{"formula": "Co monomer on Ta(110) with a quarter of the first-layer atoms replaced by Ag", "xc": "transition-state theory on r²SCAN+rVV10", "remark": "not checked against measurements; functionals disagree on its spin; the added element's arrangement is assumed", "rate per path of hopping in the easiest direction (25 °C) [s⁻¹]": 0.40, "rate per path of hopping in the easiest direction (100 °C) [s⁻¹]": 150, "rate per path of hopping in the easiest direction (250 °C) [s⁻¹]": 130000, "rate per path of hopping in the easiest direction (400 °C) [s⁻¹]": 5.8e+06}